Computed values

| crystal | space group | system | method | remark | static k value | measured |
|---|---|---|---|---|---|---|
| RbScO2 | P63/mmc | P = 3 GPa | DFT-PBEsol | - | 16.4 | - |
| ordered Mg0.5Cd0.5S | Pc | - | DFT (r2SCAN) | - | 8.9 | - |
| CsGaH4 | F-43m | - | DFT-PBEsol | - | 5.5 | - |
| MgIn2Se4 | Fd-3m | - | DFT (r2SCAN) | - | 12.8 | - |
| ordered Mg0.25Zn0.25Cd0.25Hg0.25Se | I-4 | - | DFT (r2SCAN) | doubtful | 11.3 | - |
| SrAgTeCl | P4/nmm | - | DFT-PBEsol | - | 14.8 | - |
| CsKAuP | P21/m | P = 2 GPa | DFT (r2SCAN) | doubtful | 10.9 | - |
| Cs2PbZnF6 | Fm-3m | constrained to the Rb2PbZnF6 lattice | DFT (r2SCAN) | - | 9.9 | - |
| RbGaC2O6 | R-3 | constrained to the RbAlC2O6 lattice | DFT-PBEsol | - | 6.9 | - |
| KNaLiVTe4 | I-4 | - | r²SCAN+D3(BJ) | doubtful | 13.4 | - |
| KHS | P21/m | +1.2% biaxial strain in the (001) plane | DFT-PBEsol | - | 7.0 | - |
| SrPdF6 | Fm-3m | +3% biaxial strain in the (001) plane, other dimensions held | DFT-PBEsol | - | 5.7 | - |
| tetragonal scheelite lutetium orthoniobate | - | - | DFT-PBEsol | - | 23.2 | LuNbO4 (C2/c): static permittivity 17.4 (ceramic, microwave frequency (GHz)) |
| tetragonal strontium molybdate(VI) | - | - | r²SCAN+D3(BJ)-ATM | - | 9.2 | static permittivity 9.49 (ceramic, microwave frequency) |
| NaBaSF | P4/nmm | - | DFT (r2SCAN) | - | 10.8 | - |
| Mg2C | Fm-3m | +1.5% biaxial strain in the (001) plane | BLYP | doubtful | 19.6 | - |